Crystal; Case; Method; Remark; Quadrupole coupling C_Q of ⁶⁷Zn [MHz]; Field-gradient asymmetry η
a-InGaZnO4 (cooling rate 270 K/ps); "Zn atom (bonded to 5 O; to 4 O without the defect; 3.81 Å from the defect) at interstitial H (charge -1; as H on metal; nearest metals Ga at 1.6 Å, Ga at 2.2 Å, In at 2.2 Å, Ga at 2.8 Å and Zn at 3.0 Å)"; DFT-r2SCAN; "such values missed their lab check; a learned potential made the glass; usually not the lowest form at this charge"; 24.2; 0.47